{"formula": "OH-terminated α-cristobalite SiO2(101) with 4.9 single Si-OH groups per nm²", "case": "band of the O-H stretch of weakly hydrogen-bonded OH bonded to Si (the lower in wavenumber of 2 such; one mode per cell) at the reacting site after the step O-MoOCl3* + H2O → O-MoOCl2(OH)* + HCl (earlier: MoOCl4 binds at O-H and loses Cl as HCl), 1.6 nm² cell", "xc": "r2SCAN+rVV10", "remark": "the product may have lower forms", "average interatomic distance in the bonds that stretch [Å]": 0.969, "bond-projected interatomic force constant in Cartesian coordinates [eV/Å²]": 46.1, "H···Cl hydrogen-bond length [Å]": 2.36}